Calculations on BaNaSbSe$_3$ in P2$_1$/c with r2SCANh yield a total magnetic moment per atom of 0.00 μB/atom.
Calculations on V$_2$ZrCaO$_8$ in I$\bar{4}$m2 with r2SCAN+rVV10 yield a total magnetic moment per atom of 0.00 μB/atom.
With DFT-r2SCAN, we obtain for LuNi2O4 in Fd-3m a total magnetic moment per atom of 0.43 μB/atom.
Calculations on Mg$_2$TeO$_5$ in C2/c with DFT-r2SCAN yield a total magnetic moment per atom of 0.00 μB/atom.
When CoFe2O4 (Fd-3m) is measured, the saturation moment per atom is 0.529 μB (spinel). With r2SCAN+U, we obtain for spinel cobalt ferrite in Fd$\bar{3}$m a total magnetic moment per atom of 1.00 μB/atom.
With rev-vdW-DF2, we obtain for tetratin triphosphide (Sn$_4$P$_3$) in R$\bar{3}$m a total magnetic moment per atom of 0.00 μB/atom.
With DFT-r2SCAN, we obtain for AuNiHf in Pnma a total magnetic moment per atom of 0.00 μB/atom.
With rev-vdW-DF2, we obtain for Ba$_5$OS$_4$ in R$\bar{3}$m a total magnetic moment per atom of 0.00 μB/atom.
With DFT-r2SCAN, we obtain for Sc5N4 in I4/m a total magnetic moment per atom of 0.00 μB/atom.
With r2SCANh, we obtain for Be$_2$Ge$_2$AsP$_3$ in C2 a total magnetic moment per atom of 0.00 μB/atom.
Calculations on Cd$_4$PtSr in P$\bar{6}$m2 with DFT-r2SCAN yield a total magnetic moment per atom of 0.00 μB/atom.
Calculations on Fe5Co24 in I-43m with DFT-r2SCAN yield a total magnetic moment per atom of 2.00 μB/atom.
Calculations on beta-trisilicon tetranitride with DFT-r2SCAN yield a total magnetic moment per atom of 0.00 μB/atom.
Calculations on Cu$_3$SI$_2$ in Imm2 with DFT-r2SCAN yield a total magnetic moment per atom of 0.00 μB/atom.
With r2SCAN+rVV10, we obtain for Tm3InO in Pm-3m (remark: 4f moments left out) a total magnetic moment per atom of 0.00 μB/atom.
With DFT-r2SCAN, we obtain for ZnCd$_2$Te$_3$ in Cc a total magnetic moment per atom of 0.00 μB/atom.
Calculations on SnInZr in Cmcm with DFT-r2SCAN yield a total magnetic moment per atom of 0.00 μB/atom.
With DFT-r2SCAN, we obtain for monoclinic lithium metavanadate a total magnetic moment per atom of 0.00 μB/atom.
With DFT-r2SCAN, we obtain for ScLiSi$_2$ in Cmcm a total magnetic moment per atom of 0.00 μB/atom.
With DFT-r2SCAN, we obtain for TiMoP$_3$O$_{12}$ in R$\bar{3}$ (remark: the magnetic order is undecided) a total magnetic moment per atom of 0.06 μB/atom.
Calculations on PdTeSe in P3m1 with rev-vdW-DF2 yield a total magnetic moment per atom of 0.00 μB/atom.
Calculations on Y2Cu2O5 in Pnma with r2SCAN+U yield a total magnetic moment per atom of 0.00 μB/atom.
Calculations on SnHgCu$_2$SeS$_3$ in Cm with HSE06+D3 yield a total magnetic moment per atom of 0.00 μB/atom.
Calculations on FePSe in P2$_1$/c with DFT-r2SCAN yield a total magnetic moment per atom of 0.00 μB/atom.